r2SCAN+rVV10 gives Cl1 Pd3 Se5 (P31m, trigonal) an average volume per atom of 20.2 Å3/atom.